Compound, Symmetry, System, Functional, Theoretical G₀W₀ quasiparticle band gap [eV]
Al4Sb2Te3, Imm2, -, G₀W₀@r2SCAN, 2.04
BiGaHf2Ti4O16, "P-1, #2", -, G₀W₀@r2SCAN, 3.70
Ba2ZnAs2S6, "P21, #4", against: CdTe, G₀W₀@r2SCAN, 3.28
Cs2AgI3, Pnma, against: Si, G₀W₀@r2SCAN, 4.71